Within RPBE//rev-vdW-DF2, the dissociation of RhCl(CO)* into RhCl* and CO* on the Rh(211) surface precovered with CO at 5.6 nm⁻² (1.07 nm² cell) (remark: the saddle has no imaginary mode on a rigid slab; the saddle is mainly another motion than the bond's breaking) is found to have a reverse reaction barrier with respect to separately adsorbed products of 0.15 eV and an ETS(covered) − ETS(clean), both relative to the gas phase of 0.99 eV. The reaction O-Cr(acac)2* + H2O → O-Cr(OH)(acac)* + Hacac (co-reactant's ligand exchange; following O-H* + Cr(acac)3 → O-Cr(acac)2* + Hacac; the grafted Cr is bonded to one O and one OH of the surface) on α-cristobalite SiO2(101) with 4.9 single silanols per nm² (1.63 nm² cell) was studied in r2SCAN+rVV10 (remark: the saddle may be that of another motion), where its TS bond length of the longer of the two Cr–O bonds that are cleaved equals 2.09 Å and its minimum possible magnitude of the imaginary frequency at the saddle point equals 151 cm^-1. Within r2SCAN+rVV10 on rescaled rev-vdW-DF2 geometries, inward migration of atomic hydrogen at the (100) surface of molybdenum (the most weakly bound atom of an adsorbed layer of 15.1 H atoms/nm² (12 per cell), with the others left on the surface, from its most stable site on the surface to that up to 2.15 Å deep) (remark: not checked against measurements) is found to have an overall barrier height excluding zero-point energy of 1.17 eV. Within LC-ωPBE-D3(BJ)/SMD//B3LYP-D4, Si-H bond cleavage in SiH(SiH3)(OH)-H (Si cluster model) by aqueous HF (3 further explicit waters, etchant at 1 mol/L, associative path) (remark: this method missed its lab check; the change with temperature is unreliable) is found to have a log10(k_Eyring/s⁻¹) per bond at 80 °C with 1 mol/L etchant of 1.7. the reactant complex of the gas-phase ligand exchange WHF5 + BH3 → WH2F4 + BH2F (singlet) was studied in ωB97X-D3(BJ), where its S_rel (298 K, 1 bar, separated reactants as zero) equals -170.4 J/(mol K), its W–B bond length (additional bond between the reactants) equals 2.43 Å, its MBO of the extra W–B bond between the two reactants equals 0.46, its H–B bond length (additional bond between the reactants) equals 1.28 Å, its MBO of the extra H–B bond between the two reactants equals 0.50 and its net charge of the first reactant fragment from Hirshfeld population analysis equals 0.13 e. Within r2SCAN, an In atom (with a share of the trapped electrons; neighbours O at 2.11, 2.15, 2.15, 2.26 and 2.47 Å; nearest metal Ga at 3.06 Å; 2.13 Å from the defect) at an O vacancy (charge 0; the missing O was bonded to 3 In and 1 Ga; nearest metals Ga at 1.6 Å, In at 2.1 Å, In at 2.3 Å, In at 2.6 Å and In at 3.2 Å) in amorphous In-Ga oxide (In:Ga = 1:1) (remark: such values missed their lab check, which had only other elements; a learned potential made the glass) is found to have an indium-115 quadrupolar coupling C_Q of 176 MHz and an electric-field-gradient (EFG) asymmetry η of 0.66. Within RPBE//rev-vdW-DF2, SiHI2 adsorbate on Ni/Si-terminated NiSi(111) with a preadsorbed dmap density of 1.9 nm⁻² (1.54 nm² cell, dmap: 1-dimethylamino-2-propoxide) (remark: the same calculation in rev-vdW-DF2 missed its lab check on clean surfaces; an adsorbed state may be short-lived; the layer has a lower arrangement that the search missed; the clean surface's cell may differ in width) is found to have a weakening of adsorption relative to the clean surface (positive if weaker) of 0.80 eV. Within RPBE//rev-vdW-DF2, the bond-breaking step N2H4* → NH2NH* + H* on fluorine-precovered ruthenium (0001), 11.8 F nm⁻² (1.02 nm² cell) (remark: not checked against measurements) is found to have a reaction energy for separately adsorbed reactants and products of 1.17 eV. Within PBEsol on HSE06 geometries, a complex of Ge substituting for Zr and Cl substituting for O (Ge_{Zr}–Cl_{O}) in monoclinic ZrO2 [P21/c, no. 14] (charge 0, spin 1/2, on the O site with 3 Zr at a mean 2.09 Å, about C1 symmetry, nucleus: O with 1 Ge at 1.82 Å and 2 Zr at 2.06 to 2.17 Å, 1.82 Å from the atom with the most spin) (remark: this charge is never the stable one) is found to have an isotropic part of the ¹⁷O hyperfine tensor of -30.5 MHz, an electron–nuclear dipolar coupling constant T for ¹⁷O (A∥ = A_iso + 2T) of -8.21 MHz, an e²qQ/h for ¹⁷O of -3.76 MHz and a net spin within the atom's Voronoi cell of 0.051 electrons. C substituting for Mg (C_{Mg}) in ordered Mg0.125Zn0.875Se [F-43m, no. 216] (an ordered alloy) was studied in r2SCAN with HSE06 band edges, where its ZPL (h⁺ capture at q = 0) equals 1.37 eV, its Franck-Condon shift dFC for capture of a hole by a center of charge 0 equals 0.51 eV, its average phonon energy for hole capture in charge state 0 equals 18 meV, its lower-bound estimate of the Huang–Rhys parameter S for hole trapping in charge state 0 equals 28.2, its classical nonradiative hole-trapping barrier (defect charge 0 before capture) equals 0.36 eV and its full width at half maximum of the emission band at 300 K for hole capture at charge 0 equals 0.39 eV. Within PBE0-D3(BJ) on r2SCAN+rVV10 geometries, the reaction Nb-O + HF → Nb-F + H-O of one molecule with one Nb-O bond in a-Nb2O5 (at one 3.99 Å bond picked for a low transition state, with the attacked Nb bonded to 6 O, and the leaving O to 2 Nb at angles of 55° and 167° to the bond) (remark: a learned potential made the glass) is found to have a theoretical supercell bandgap at the Γ point prior to insertion of the molecule of 4.87 eV. substitutional Sb on the S site in freestanding GaS monolayer was studied in HSE06 (remark: not checked against measurements), where its neutral-defect formation energy with μ_Sb from solid Sb and μ_S from α-S equals 2.82 eV. the Σ9 (221)[1-10] symmetric tilt grain boundary in fcc Ir (pulled along its normal at 0 K with the lateral lattice held, 76-site bicrystal 5.4 Å across at its narrowest with boundaries 13 Å apart, 450 eV cutoff, strain counted from the clean bicrystal's length, tension positive) was studied in r2SCAN (remark: not fully relaxed), where its tensile stress at 9.75% strain equals 22.2 GPa, its tensile stress at 10.5% strain equals 22.0 GPa and its tensile stress at 12% strain equals 22.1 GPa. The band of the antisymmetric Zn-O stretch of O bonded to Hf and two Zn (one mode per cell) at the reacting site after the step O-H* + O-HfCl3* → (O)2HfCl2* + HCl (earlier: HfCl4 binds at O-H and loses Cl as HCl) on amorphous InGaZnO4 with a surface OH density of 6.9 nm⁻² (1.2 nm² cell) was studied in rev-vdW-DF2 (remark: such values missed their lab check in r2SCAN+rVV10; one small patch, and a learned potential made the glass; the product may have lower forms; less sure, as it couples to atoms that were held), where its harmonic wavenumber equals 418 cm^-1. Within PBEsol ΔSCF on r2SCAN+rVV10 geometries, an F atom (bonded to C, and to Hf of the surface) of intact adsorbed CHF3 on fluorinated monoclinic HfO2(-111), with 18.3 F per nm² (coverage 0.76 per nm²) (remark: not checked against measurements; the surface is metastable, as it has a lower form) is found to have a ΔBE(F 1s) vs. F bonded to C in CHF3(g) of -0.51 eV. A surface O atom (bonded to H and 3 La; 0.5 Å above the adsorbate-free surface's top heavy atom) beside reacted H2S (split into SH (on La) and H (on O)) on bare (0001)-oriented slab of hexagonal La2O3 (coverage 0.83 per nm²) was studied in r2SCAN ΔSCF on r2SCAN+rVV10 geometries (remark: its lab check passed, but had no case like this; the substrate's O line converged slowly; other products may be lower), where its O 1s initial-state shift vs. the substrate line equals 1.48 eV. Within HISS, Cr substituting for Zn (Cr_{Zn}) in zinc-blende ZnSe [F-43m, no. 216] (net spin 4 μB at charge 0 and 5 μB at charge -1) is found to have a mass-weighted atomic displacement between the relaxed 0 and -1 charge states of 2.53 amu^½ Å and a maximum ionic displacement between the 0 and -1 charge states of 0.09 Å. Within r2SCAN+rVV10 on rev-vdW-DF2 geometries, an ordered monolayer of the amine C6H7N (R-NH2 → RNH2*, R = phenyl) on clean Ni(111) single-crystal surface (3.85 molecules per nm², 2 per cell) (remark: not checked against measurements; uncertain by about 0.2 μB) is found to have a coating-induced spin moment change of the ferromagnetic slab of -0.4 μB per molecule. Within LDA on r2SCAN+rVV10 geometries, the Pt(111)/wz-Al0.67Sc0.33N(0001)/Pt(111) heterostructure under short-circuit conditions (8 cation planes thick, ordered alloy with zigzag chains of the rarer cation, fcc Pt strained to fit the film, abrupt single-domain model, with Ga in place of all the outermost cations at its top interface, at the top electrode) (remark: the same calculation in r2SCAN+rVV10 missed its lab check; includes any change in the interface's bonding) is found to have an n-type Schottky barrier for P away from the electrode relative to P toward it of -0.57 eV. A complex of the In vacancy and Mg substituting for In (V_{In}–Mg_{In}) in bixbyite In2O3 [Ia-3, no. 206] (on the In site with 6 O neighbours at a mean 2.18 Å and the In site with 6 O neighbours at a mean 2.19 Å, net spin 0 μB at charge -2 and 1 μB at charge -3, in a metastable form at charge -2) was studied in r2SCAN (remark: one charge is never the lowest (negative U); the pair isn't bound at some charges), where its mass-weighted atomic displacement between the relaxed -2 and -3 charge states equals 6.89 amu^½ Å and its maximum ionic displacement between the -2 and -3 charge states equals 1.20 Å. Si(CH3)3(OCH(CH2N(CH3)2)(CH3)) adsorbed on Cu(111) was studied in detailed balance with unit sticking on rev-vdW-DF2 (remark: this method missed its lab check on binding energies), where its desorption rate constant at 200 °C, log10(k/s⁻¹) equals 9.3, its desorption rate constant at 300 °C, log10(k/s⁻¹) equals 10.9 and its desorption rate constant at 400 °C, log10(k/s⁻¹) equals 11.9. Al(CH3CH(CH2)CH3)2Cl* → Al(CH3CH(CH2)CH3)Cl* + CH3CH(CH2)CH3* on the Al-terminated Ni2Al3(10-11) surface was studied in harmonic transition-state theory on RPBE//rev-vdW-DF2, where its log10 of the forward rate coefficient in s⁻¹ at 200 °C equals 9.7, its log10 of the forward rate coefficient in s⁻¹ at 300 °C equals 10.2, its log10 of the forward rate coefficient in s⁻¹ at 400 °C equals 10.6, its log10(k_rev/s⁻¹) at 300 °C, per site at unit coverages equals 4.8 and its log10 of the reaction probability per incident gas molecule at 300 °C equals -4.1. Se diffusion along the Σ5(210)[001] STGB in fcc Ag was studied in RPBE (remark: the same calculation in r2SCAN missed its lab check), where its energy difference between the substitutional Se–vacancy pair on Ag sites and the most stable state of Se there equals 0.09 eV. Within LAK on r2SCAN geometries, a Ga atom (neighbours O at 1.84, 1.86, 1.87 and 2.18 Å; H at 2.05 Å; nearest metal Ga at 2.89 Å; 1.92 Å from the defect) at an O vacancy holding one H (charge 0; as H on metal; the missing O was bonded to 2 In and 2 Ga; nearest metals Ga at 1.9 Å, Ga at 2.1 Å, In at 2.2 Å, In at 2.6 Å and Ga at 3.4 Å) in amorphous In-Ga oxide (In:Ga = 2:1) (remark: a learned potential made the glass; the structure isn't a minimum in HSE06; it may ionize in a larger cell; this form is never the stable one in HSE06) is found to have a Ns↑ − Ns↓ in the atom's PAW sphere of 0.014 electrons, a p contribution to the atom's net spin in its projector augmented-wave (PAW) sphere of 0.016 electrons and a d component of the site-projected spin magnetisation (PAW sphere) of 0.009 electrons.